Q: What does a mean-field microkinetic model on RPBE//rev-vdW-DF2 (worse than guessing on published processes) give for thermal ALD of Rh on Rh(111) from Rh(C2H4)2Cp, then H2O2 (doses: 10 Pa for 2 s then 100 Pa for 10 s, with 5 s purges) (remark: this model missed its lab check; depends on steps whose barriers are unknown; the model has no sink for the precursor's carbon, so any that stays limits growth; no growth of Rh, with solid RhO2 favoured; that may be false, as this functional puts deposition too far uphill)?
A: The net number of Rh atoms deposited per unit area per cycle at 200 °C is 0.00 atoms/nm².